Computed values

When CuTmO2 (#166) is calculated with r²SCAN, the bulk modulus K is 139 GPa.

We ran r²SCAN on Zn4O13Se3 (#219) and found that its E_ST(h⁺) is 0.82 eV and its single-particle level of the hole polaron measured from the VBM is 2.83 eV.

We ran r2SCAN+D4 on Ta4GaSe9 (#156) and found that its average volume per atom is 30 Å^3/atom.

When V5NbC3(110) (#12) is calculated with r²SCAN, the surface formation energy is 3.0 J/m^2.

When orthorhombic lithium indium disulfide is calculated with HSE06, the theoretical E_gap is 3.4 eV. In the lab, LiInS2 (Pna21) shows a band gap of 3.56 eV (298 K).

When ZnHg2TeSe2 (#119) is calculated with r2SCAN+rVV10, the enthalpy of formation is -0.4 eV atom⁻¹.

We ran r²SCAN on Be12Cu3Pt2Ge (#44) and found that its magnetic moment per atom is 0.0 Bohr magnetons per atom.

When CoRb3Se3 (#64) is calculated with r2SCAN+rVV10, the site magnetic moment (max.) is 2.54 μ_B, the magnetic polarization J is 0.00 T and the energetic preference for ferromagnetism over the lowest-lying alternative ordering is -11 meV per magnetic atom.